{"formula": "the Ir vacancy on fcc Ir(311)", "case": "in a larger cell of 165 sites, ideal cut", "xc": "PBEsol", "remark": "the same calculation in r2SCAN missed its lab check on pure metals' adatoms", "migration barrier (along [0-11]) [eV]": 1.70, "migration barrier (across [0-11]) [eV]": 1.95}
{"formula": "amorphous Ta2O5 slab with a surface OH density of 4.7 nm⁻² bearing the O-Ru(CO)3(tmm·H)* species from addition of Ru(tmm)(CO)3 to O-H*", "case": "H2 adsorbed, 1.27 nm² surface unit cell", "xc": "HSE06-D3(BJ)//r²SCAN+rVV10", "remark": "not checked against measurements; one patch of a glass that a learned potential made; the slab has a lower form", "molecular adsorption energy (negative if bound) [eV]": -0.33}
{"formula": "amorphous InGaZnO4 (cooled at 270 K/ps)", "case": "Zn atom (bonded to 4 O at 1.91 to 2.16 Å), defect-free, quenched sample 5", "xc": "r2SCAN", "remark": "such values missed their lab check; a learned potential made the glass", "quadrupole coupling C_Q of ⁶⁷Zn [MHz]": 18.7, "field-gradient asymmetry η": 0.02}
{"formula": "wurtzite OZn", "sg": "P63mc", "case": "In–Mg complex (In_Zn–Mg_Zn), net charge +1 e", "xc": "r2SCAN", "remark": "such values missed their lab check", "initial-state O 1s binding-energy shift from the perfect crystal (one atom 1.2 Å from the defect's centre) [eV]": 0.70, "initial-state O 1s binding-energy shift from the perfect crystal (one atom 2.0 Å from the defect's centre) [eV]": 0.32, "initial-state O 1s binding-energy shift from the perfect crystal (mean over 2 atoms 2.7 Å from the defect's centre) [eV]": 0.85, "initial-state O 1s binding-energy shift from the perfect crystal (mean over 2 atoms 3.1 Å from the defect's centre) [eV]": 0.07, "initial-state O 1s binding-energy shift from the perfect crystal (one atom 3.5 Å from the defect's centre) [eV]": 0.86, "initial-state O 1s binding-energy shift from the perfect crystal (one atom 4.5 Å from the defect's centre) [eV]": 0.32}
{"formula": "half-monolayer (2×1)-O structure on Mo(110), with O in threefold-coordinated hollows, after adsorbing Cl at an areal density of 3.6 × 10¹⁴ cm⁻²", "case": "reaction Cl(g) → Cl(surface), surface unit cell of 1.12 nm²", "xc": "r²SCAN+rVV10", "remark": "this method missed its lab check; a rebuilt layer, which a real surface needn't reach", "mean reaction energy (from zero up to this coverage) [eV]": -3.99}
{"formula": "perovskite SrTiO3", "case": "(111) film at -0.5% biaxial strain, space group P1", "xc": "PBEsol", "remark": "not checked against measurements; its symmetry isn't settled", "lowest zone-center optical phonon (20-atom cell, no LO-TO splitting) [cm-1]": 28, "highest zone-center optical phonon (20-atom cell, no LO-TO splitting) [cm-1]": 826}
{"formula": "clean RuAl(110)", "case": "Al atom (bonded to C and 2 Cl, and to 2 Ru and Al of the surface) of intact adsorbed AlMeCl2, coverage 1.00 × 10¹⁴ cm⁻²", "xc": "RPBE ΔSCF on r²SCAN+rVV10 geometries", "remark": "not checked against measurements; at best metastable, as a reacted form is lower", "core-level Al 2p3/2 binding-energy shift (relative to Al bonded to C and 2 Cl in gaseous AlMeCl2, after adding the adsorbate-free surface's work function) [eV]": -3.57}
{"formula": "monoclinic HfO2", "sg": "P21/c", "case": "baddeleyite-type, a < b < c setting, β = 100°, uniaxial strain ⊥ (010), no lateral cell relaxation", "xc": "r2SCAN", "distance between the Hf-O neighbours that the load stretches most (at 0% tensile strain) [Å]": 2.231, "distance between the Hf-O neighbours that the load stretches most (at 1.2% tensile strain) [Å]": 2.254, "distance between the Hf-O neighbours that the load stretches most (at 3% tensile strain) [Å]": 2.293, "distance between the Hf-O neighbours that the load stretches most (at 6% tensile strain) [Å]": 2.394, "distance between the Hf-O neighbours that the load stretches most (at 7.5% tensile strain) [Å]": 2.480, "distance between the Hf-O neighbours that the load stretches most (at 8.5% tensile strain) [Å]": 2.560}
{"formula": "reaction Ru(C2H5)Cp(CO)* → Ru(C2H5)(CO)* + (Cp)* on Ru(10-15)", "xc": "RPBE//rev-vdW-DF2", "remark": "this method puts whole depositions too far uphill", "reaction energy (each species adsorbed separately) [eV]": -0.48}
{"formula": "Ge–Ge bond rupture on H₂O attack in aqueous medium (germanium represented by the cluster Ge(GeH3)2(OH)–GeH3)", "case": "extra explicit H2O: 3, medium: pure water, mechanism: direct with no adduct", "xc": "PBE0-D3(BJ)/SMD//B3LYP-D4", "remark": "this method missed its lab check; the change with temperature is unreliable; rough, as its top isn't a saddle; ωB97M-V's barriers for Ge and SiGe are far above those from measured etch rates", "log10 of the Eyring rate per bond in s⁻¹ (80 °C, in pure water)": -10.0, "log10 of the Eyring rate per bond in s⁻¹ (160 °C, in pure water)": -7.3}
{"formula": "monoclinic (P21/c) ZrO2 with La on 6.25% of the cation sites, Ti on 3.12% of the cation sites and compensating vacancies on 1.56% of the O sites", "case": "stress-free, one quasi-random Zr29La2TiO63 cell", "xc": "r2SCAN", "remark": "not checked against measurements", "energy relative to the polar Pca21 phase [meV per formula unit]": -30.0}
{"formula": "gas-phase dissociation SnH3(NHMe)⁺ → SnH3⁺ + NHMe", "xc": "ωB97M-V//ωB97X-D3(BJ)", "remark": "not checked against measurements", "dissociation energy at 0 K [eV]": 2.39}
{"formula": "a Si dangling bond (backed by two O and one Si) near the interface of SiO2 on Si(110)", "case": "1.4 Å into the amorphous SiO2 from interface 1, total charge 0, reaction: Si-H + HF → Si-F + H2", "xc": "r2SCAN", "remark": "one path at one site in one model; not checked against measurements", "energy of the initial state relative to the neutral passivated site alone and HF in the gas [eV]": -0.38, "energy of the transition state relative to the neutral passivated site alone and HF in the gas [eV]": 1.07, "reaction energy from separated reactants to separated products [eV]": -1.53}
{"formula": "reaction RhCp(CO)2* → Rh(CO)2* + (Cp)* on Rh(111) precovered with 3.8 NH per nm²", "case": "1.57 nm² surface supercell", "xc": "harmonic transition-state theory on RPBE//rev-vdW-DF2", "remark": "DFT didn't follow the whole path; may be too fast, as any rise to the separated fragments isn't counted", "log10 of the forward rate constant in s⁻¹ (200 °C)": 3.0, "log10 of the forward rate constant in s⁻¹ (300 °C)": 4.7, "log10 of the forward rate constant in s⁻¹ (400 °C)": 5.9, "log10 of the reaction probability per collision from the gas (300 °C, if the layer doesn't block it)": -5.7}
{"formula": "beta-N4Si3", "sg": "P63/m", "case": "C–C complex (C_N–C_Si), charge +2, spin 1/2, on the N site with 3 Si at a mean 1.73 Å, about Cs symmetry, nucleus: C with 1 N at 1.44 Å, 1 C at 1.47 Å and 1 Si at 1.95 Å, part of the defect and with the most spin", "xc": "PBEsol on HSE06 geometries", "isotropic ¹³C hyperfine coupling a [MHz]": 82.4, "axial ¹³C hyperfine coupling b (A∥ = a + 2b) [MHz]": 72.4, "net spin on the atom (in its Voronoi cell) [electrons]": 0.700}
{"formula": "[Cu(C4H13N3)(H2O)2]²⁺ complex in water", "case": "square pyramidal, doublet, ligand bound by 3 amine N; ligand, in any protonation state: diethylenetriamine", "xc": "B3LYP-D4/C-PCM with no outer waters", "O-H bond length of the most positive H [Å]": 0.972, "zero-point energy [kJ/mol]": 629.5, "coordination number of Cu": 5}
{"formula": "Ir3 cluster on a (101)-oriented α-cristobalite SiO2 substrate with NH2 at an areal density of 4.9 nm⁻²", "case": "most stable structure located, not reacted with the substrate", "xc": "r²SCAN+rVV10", "remark": "this method missed its lab check; may include a change of the surface itself; rests on an intact structure that is metastable against reacting with the surface; the surface is metastable, as it has a lower form", "energy to detach one atom as an isolated adatom [eV]": 1.97}
{"formula": "reaction AlH(Cp)* → AlH* + (Cp)* on Al/Sc-terminated Al3Sc(111)", "xc": "RPBE//rev-vdW-DF2", "remark": "this method puts whole depositions too far uphill", "reaction energy (each species adsorbed separately) [eV]": -0.09}
{"formula": "V_O in amorphous In-Ga-O (In:Ga = 1:2 at. ratio)", "xc": "HSE06 (relaxed in HSE06)", "remark": "a learned potential made the glass; not checked against measurements", "standard deviation over samples of the long-range migration barrier from the deepest site (charge +2) [eV]": 0.36}
{"formula": "GaN (P63mc) at a doping level of 2.7×10²¹ cm⁻³ (6.25% substitution of N by Te)", "case": "periodically repeated neutral dopants, lattice constants fixed at the undoped r2SCAN values, no SOC", "xc": "r2SCAN", "remark": "not checked against measurements; its carriers are neither clearly free nor bound; the valence band edge is ill-defined", "mean energy of the Te p level in the valence band (above the valence band edge) [eV]": -0.19, "bottom of the Te p level in the valence band (above the valence band edge) [eV]": -0.37, "top of the Te p level in the valence band (above the valence band edge) [eV]": 0.00, "filling of the Te p level in the valence band [%]": 100, "share on Te of the Te p level in the valence band [%]": 31}
{"formula": "gas-phase protonolysis TS for SiH2Cl2 + (CH3)2NNH2 → SiH2ClNHN(CH3)2 + HCl", "case": "singlet-state reaction", "xc": "ωB97X-D3(BJ)", "Si-Cl distance (breaking bond) [Å]": 3.04, "Si-Cl Mayer bond order (breaking bond)": 0.20, "H-N distance (breaking bond) [Å]": 1.16, "H-N Mayer bond order (breaking bond)": 0.59, "Si-N distance (forming bond) [Å]": 1.82, "Si-N Mayer bond order (forming bond)": 0.89}
{"formula": "Si-I", "case": "Ge–vacancy complex (Ge_Si–V_Si), total magnetic moment 1 μB for q = +1 and 0 μB for q = 0", "xc": "HISS", "remark": "the spin is unsure; a lower electronic state was found; such values missed their lab check", "vertical emission energy if radiative (electron capture at charge +1) [eV]": 0.26, "vertical photoionization energy (hole release from charge +1) [eV]": 1.15}
{"formula": "the C54 TiSi2(001) / about 5 Å of melt-quenched TaN / C54 TiSi2(001) junction", "case": "the lowest in energy of 3 small samples, listed from the bottom up, close-packed rows parallel, with a the shortest axis and c the longest", "xc": "r2SCAN", "remark": "this method missed its lab check; a learned potential made the glass; the film is partly ordered; the film has reacted with the leads; the parted faces rebuild", "relaxed work of separation (at the weakest rigid cut) [J/m²]": 2.89}
{"formula": "In-Zn-O in the amorphous phase (In:Zn at. ratio 1:2)", "case": "O atom (bonded to 1 In and 3 Zn; 3.09 Å from the defect) at an O vacancy holding one H (charge -1; as H on metal; the missing O was bonded to 2 In and 2 Zn; nearest metals Zn at 1.9 Å, Zn at 2.0 Å, In at 2.2 Å, In at 2.4 Å and Zn at 3.3 Å)", "xc": "LAK on r²SCAN geometries", "remark": "such values missed their lab check; a learned potential made the glass; it may ionize in a larger cell; metals trap two of the electrons, and in HSE06 such forms are almost never as stable as charge +1", "quadrupole coupling C_Q of ¹⁷O [MHz]": 1.67}